First-principles data

Q: What does optB88-vdW//rev-vdW-DF2 give for the elementary step cyclo[C(CHC)CH(O)CHCHCHCH]* + O* -> cyclo[C(CHC)CH(O)CHCCHCH]* + OH* on the Ru(10-11) surface (remark: the same calculation in rev-vdW-DF2 missed its lab check)?
A: The activation energy E_a (reference: reactants adsorbed separately) is 1.55 eV.

Q: What does optB88-vdW//rev-vdW-DF2 give for the N2H4 + Br → NH2NH + HBr reaction with all species adsorbed on Mo(110) (remark: the same calculation in rev-vdW-DF2 missed its lab check; only an estimate, as no saddle converged)?
A: The activation energy E_a (reference: reactants adsorbed separately) is 1.84 eV.